{"compound": "aqueous [Ti(SO4)(H2O)5]⁺", "system": "octahedral, doublet, ligand bound by 1 sulfuryl O; ligand, in any protonation state: sulfate", "method": "ωB97M-V/SMD//B3LYP-D4 with no outer waters", "Wiberg bond index between Ti and the ligand's sulphuryl O": 0.76, "lowest Ti–OH2 Wiberg bond index": 0.33, "max Wiberg BO for Ti–aqua bonds": 0.40}